Calculations on CuRh in R-3m (1 + 1 superlattice) with DFT-PBE yield a volume of 13.3 Å³/atom.
Calculations on Mg2SeS in P4/mmm (3 + 3 superlattice) with DFT-PBEsol yield a volume of 18.8 Å³/atom.
Calculations on orthorhombic HgCdSSe in P222_1, no. 17 (1 + 1 superlattice) with DFT-PBE yield a volume of 28.4 Å³/atom.
Calculations on tetragonal GaAlSc4N6 in P4/nmm, no. 129 (2 + 2 superlattice) with SevenNet-0 (machine-learned potential) yield a volume of 10.7 Å³/atom.
Calculations on monoclinic GaAlAsSb in Pm, no. 6 (2 + 2 superlattice) with PET-OMAD-S (machine-learned potential) yield a volume of 25.8 Å³/atom.
Calculations on trigonal Au2SrEuAs2 in P-3m1, no. 164 with PET-OMat-S (machine-learned potential) yield a volume of 24.8 Å³/atom.
Calculations on InScGaAlO6 in R3 (2 + 2 superlattice) with MACE-MPA-0 (machine-learned potential) yield a volume of 10.9 Å³/atom.
Calculations on tetragonal Sc2MgO4 in I4/mmm, no. 139 with MACE-MPA-0 (machine-learned potential) yield a volume of 11.1 Å³/atom.
With AM05, we obtain for orthorhombic Au2AgNaO2 in Cmme, no. 67 (2 + 2 superlattice) a volume of 17.9 Å³/atom.
Calculations on HfZrCN in P3m1 (1 + 1 superlattice) with DFT (LDA) yield a volume of 11.8 Å³/atom.
Calculations on CdHgS2 in P3m1 (1 + 1 superlattice) with DFT-PBE yield a volume of 26.5 Å³/atom.
Calculations on monoclinic lithium magnesium germanate in C2/m, no. 12 with DFT-PBEsol yield a volume of 8.8 Å³/atom.